Computed values

Calculations on Nb3Ag2S6Te (No. 38) with PBEsol yield a cell volume per atom of 19 Å³ per atom.